Compound; Space group; Case; measured; Theory; Remark; Result
trigonal RhCo2; P-3m1, trigonal; -; -; GGA-PBEsol; -; mean atomic volume 12 Å3/atom
cubic Pd3Sn; Pm-3m, cubic; fixed Ti3Sn cell; -; GGA-PBEsol; doubtful: differences from other cells or methods may come from unequal k-meshes, smearings or other settings; bulk modulus 100 GPa
orthorhombic lanthanum scandium oxide; Pmm2, orthorhombic; -; LaScO3 (perovskite, Pnma): density = 5.786 g/cm³ (from unit-cell volume); GGA-PBE; -; "mass density 5.066 g/cm³; avg. NN distance r_NN 2.187 Å; a-axis length 3.466 Å; b lattice parameter 4.008 Å; c-axis lattice parameter 5.470 Å; ⟨d_NN⟩ (La site, 6-fold coordination) 2.432 Å"
monoclinic GeSn3S5Se3; Pm, monoclinic; biaxial ε_∥ = +0.8%, (001) plane; -; PET-MAD-S 1.6+D3(BJ) (machine-learned potential); -; mean atomic volume 23 Å3/atom
orthorhombic V2GeO5; Cmc21, orthorhombic; -; -; PBE+U; -; largest local magnetic moment (spin contribution) 1.890 μ_B
trigonal K2LiFeF6; P-3m1, trigonal; -; -; r²SCAN; doubtful; harmonic mean of the directional hole effective masses 7.274 m_0
Li2PdFeF7; Imma; -; -; r²SCAN; -; largest local magnetic moment (spin contribution) 4.260 μ_B
orthorhombic germanium(IV) selenide; Fdd2, orthorhombic; -; -; GGA-PBE; -; conduction-band effective mass 0.29 m_0